| crystal | symmetry | method | result |
|---|---|---|---|
| orthorhombic GdMn₂O₅ | - | r2SCAN+U | 5d-projected electron count per Gd site in the occupied bands 1.1; VBM-referenced center of mass of the occupied Gd 5d partial DOS -3.50 eV; 4f-projected electron count per Gd site in the occupied bands 7.1; VBM-referenced center of mass of the occupied Gd 4f partial DOS -2.88 eV; 3d-projected electron count per Mn site in the occupied bands 4.8; VBM-referenced center of mass of the occupied Mn 3d partial DOS -3.75 eV |
| orthorhombic Ra₂PuN₃ | Cmcm | r2SCAN meta-GGA | atomic volume 22.4 Å³ per atom |
| tetragonal ErFe₄Al₉Si₆ | P4₂/nmc | r2SCAN meta-GGA | ρλ along the worst axis 465 ×10⁻¹⁶ Ω m² |
| BaSbTe3 | P212121 | r2SCAN+rVV10 | theoretical min. direct gap (incl. SOC) 0.50 eV |
| Ba6Au3Br2 | C2/m | r2SCAN meta-GGA | E_form -1.13 eV/atom |
| K3TlI4 | I4/mmm | r2SCAN + SOC | VB spin splitting 0.00 meV; coefficient α of the SOC-induced valence-band spin splitting 0.00 eV Å; spin-splitting energy ΔE (CB) 0.00 meV; linear spin-splitting coefficient of the conduction band 0.00 eV Å |
| MnFe2Pd9 | P4/mmm | r2SCAN meta-GGA | 3d-projected electron count per Mn site in the occupied bands 5.4; EF-referenced center of mass of the occupied Mn 3d partial DOS -2.86 eV; 3d-projected electron count per Fe site in the occupied bands 6.3; EF-referenced center of mass of the occupied Fe 3d partial DOS -4.02 eV; 4d-projected electron count per Pd site in the occupied bands 9.3; EF-referenced center of mass of the occupied Pd 4d partial DOS -2.87 eV |
| tetragonal MnAu₁₄Al | P4/mmm | r2SCAN meta-GGA | mean Bader atomic volume of manganese 11.0 Å^3; mean Bader atomic volume of gold 18.3 Å^3; mean Bader atomic volume of aluminum 7.9 Å^3 |
| hexagonal Nb₄SnC₂Te | P6̄m2 | r2SCAN meta-GGA | Im ε_inter at ħω = 0.5 eV 58; Im ε_inter at ħω = 0.75 eV 33; Im ε_inter at ħω = 1 eV 46; Im ε_inter at ħω = 1.25 eV 34; Im ε_inter at ħω = 1.5 eV 28; Im ε_inter at ħω = 2 eV 20 |
| MnGa2MoO8 | Cmmm | r2SCAN+U | band gap pressure coefficient 2.5 meV/GPa; theoretical bandgap volume deformation potential αV -0.47 eV; theoretical hydrostatic deformation potential of the lowest direct gap (dE/d ln V) -0.47 eV; log-log slope of magnetic moment versus volume 0.41; modulus of hydrostatic compression 189 GPa |
| monoclinic ZrNbSe₄ | C2/m | r2SCAN+rVV10 | average Bader charge of Zr 1.93 e; average Bader charge of Nb 1.67 e; average Bader charge of Se -0.90 e |
| V2FeB2 | P4/mbm | r2SCAN meta-GGA | unscreened intraband plasma energy 2.92 eV; smallest principal Drude plasma energy ħω_p 2.83 eV; lowest plasmon excitation energy 23.41 eV; solar absorptance of an opaque sample 43 %; daylight transmission at 10 nm thickness 20 %; width of the energy range where the principal components of Re ε differ in sign 0.00 eV |
| orthorhombic Li₄CaB₁₀O₁₆(OH)₄ | Pnc2 | r2SCAN meta-GGA | band gap pressure coefficient 36.3 meV/GPa; theoretical bandgap volume deformation potential αV -2.37 eV; theoretical hydrostatic deformation potential of the lowest direct gap (dE/d ln V) -2.37 eV; modulus of hydrostatic compression 65.4 GPa |
| monoclinic GeTeSe | P2₁/m | r2SCAN+rVV10 | real relative permittivity (n² − k²) at 633 nm 2.8; absorptive part ε2 of the complex permittivity for 633 nm light 21 |
| tetragonal GaZrSe | P4/nmm | r2SCAN meta-GGA | single-crystal elastic constant C11 151 GPa; single-crystal elastic constant C12 127 GPa; single-crystal elastic constant C13 68.8 GPa; single-crystal elastic constant C33 144 GPa; single-crystal elastic constant C44 67.8 GPa; single-crystal elastic constant C66 100 GPa |
| Cs2RbK3Br6 | C2/m | r2SCAN+rVV10 | shortest K–Br bond length 3.27 angstrom; shortest Rb–Br bond length 3.46 angstrom; shortest Cs–Br bond length 3.53 angstrom |
| monoclinic Ba₂InPaS₆ | P2₁/c | r2SCAN+rVV10 | mean Bader atomic volume of barium 26.9 Å^3; mean Bader atomic volume of indium 14.7 Å^3; mean Bader atomic volume of protactinium 18.3 Å^3; mean Bader atomic volume of sulfur 29.5 Å^3 |
| La2CuSnS5 | Cmc21 | r2SCAN meta-GGA | density of states at the Fermi level 0.29 per eV per atom |
| MoS2Br12 | C2/m | r2SCAN+U+rVV10 shifted to the HSE06 gap | refractive index extrapolated to infinite wavelength 2.38; clamped-ion dielectric permittivity ε(∞) 5.68; refractive index n (λ = 589 nm) 2.83; long-wavelength Δn 0.455; birefringence at 589 nm 0.613; direct-transition absorption onset at α = 1 × 10⁴ cm⁻¹ 1.38 eV |
| Cs2KCo(CN)6 | P21/c | r2SCAN meta-GGA | absolute value of the nuclear quadrupole coupling constant of potassium 0.684 MHz; maximum potassium nuclear quadrupole resonance (NQR) frequency 0.391 MHz; Vzz(Co) -0.34 ×10²¹ V/m²; EFG asymmetry parameter η at the Co site 0.55; absolute value of the nuclear quadrupole coupling constant of cobalt 3.46 MHz; maximum cobalt nuclear quadrupole resonance (NQR) frequency 0.718 MHz |
| MnCu8Zn6 | R-3 | r2SCAN meta-GGA | saturation magnetization 0.26 T; spin polarization at EF 1 % |
| monoclinic Cs₂RbK₃H₆ | C2/m | r2SCAN+rVV10 | atomic volume 25.7 Å³ per atom |
| orthorhombic Sc₂MgNb | Cmmm | r2SCAN meta-GGA | Im ε_inter at ħω = 3 eV 11; Im ε_inter at ħω = 5 eV 6.8 |
| cubic V₆FeGe | Pm3̄ | r2SCAN + SOC | m_orb(Fe) for M ∥ a 0.024 μB |